We ran r2SCAN+rVV10 with HSE06 band edges on C2 Ni5Ge3(100) on Fm-3m BaS(100) (remark: this method failed a lab check: a barrier's change between two metals on one substrate) and found that its n-type Schottky barrier height is 1.17 eV and its p-type Schottky barrier height is 1.90 eV.

When a Pt(111)/GaF₃(0001) stack is calculated with r2SCAN+rVV10 (remark: this method failed a lab check: work of separation), the separation work is 0.971 J/m2.

When a HfSiS(001)/Cu(100) stack, fit 2 is calculated with r2SCAN+rVV10, the separation work is 1.42 J/m2, the minimum atom–atom distance between film and substrate is 2.20 Å and the work function of the film minus that of the substrate is 0.199 eV.

When the (112̄0) facet of Zn₃Al₂S₆ in R3, #146 is calculated with r²SCAN, the γ_surf is 0.6 J/m2.

When the TiSi₂(001) (Cmcm)/InGaZnO₄(112̄0) interface is calculated with r2SCAN+rVV10 with HSE06 band edges (remark: this method failed a lab check: a barrier's change between two metals on one substrate), the n-type Schottky barrier height is -0.117 eV and the p-type Schottky barrier height is 3.10 eV.

We ran r2SCAN+rVV10 on a ZnPdF₆(0001)/MgCN₂(011̄2) stack and found that its separation work is 0.760 J/m2, its minimum atom–atom distance between film and substrate is 1.97 Å and its interface dipole barrier is 2.57 eV.

We ran r²SCAN on Mn₅Ni₈Sn₃ in R3̄m, #166 and found that its cell volume per atom is 13 Å³/atom.

We ran r2SCAN+rVV10 on a PbTe(110)/CuGaS₂(110) stack and found that its separation work is 0.367 J/m2, its minimum atom–atom distance between film and substrate is 2.63 Å and its interface dipole barrier is -0.754 eV.

When an Al(111)/Ca₂SnO₄(010) stack is calculated with r2SCAN+rVV10, the minimum atom–atom distance between film and substrate is 1.73 Å and the interface dipole barrier is -0.522 eV.

When a PdAs₂(100)/tetragonal BaTiO₃(210) stack is calculated with r2SCAN+rVV10 (remark: this method failed a lab check: work of separation), the separation work is 0.995 J/m2.

When a cubic CdS(110)/GdScO₃(001) stack is calculated with r2SCAN+rVV10, the separation work is 1.33 J/m2 and the minimum atom–atom distance between film and substrate is 2.26 Å.

We ran r2SCAN+rVV10 on a CoPt(100)/Zr₂Se(100) stack and found that its separation work is 3.60 J/m2, its minimum atom–atom distance between film and substrate is 2.63 Å and its work function of the film minus that of the substrate is 0.848 eV.

When β-Al0.25Ga1.75O3/β-AlGaO3 on β-Ga2O3(−201) is calculated with a dielectric-dependent hybrid + spin-orbit coupling (remark: this method failed a lab check: barrier for holes), the band offset VBM(first layer) − VBM(second layer) is 0.147 eV.

We ran r2SCAN+rVV10 on a K₂SnCl₆(110)/TiPtGe(110) stack and found that its separation work is 1.37 J/m2, its minimum atom–atom distance between film and substrate is 2.28 Å and its interface dipole barrier is 0.471 eV.

When P4/mcc TaTe4(100) on R-3m SrCN2(01-12) is calculated with r2SCAN+rVV10, the minimum atom–atom distance between film and substrate is 2.44 Å and the interface dipole barrier is 0.836 eV.

We ran r2SCAN+rVV10 with HSE06 band edges on a Si₂CN₄(100)/InP(110) stack and found that its band offset VBM(film) − VBM(substrate) is -1.48 eV and its band offset CBM(film) − CBM(substrate) is 2.91 eV.